r2SCAN meta-GGA run on KAgAu2Se2 [#12] finished: mean K-site bond distance (CN = 18) = 3.934 Å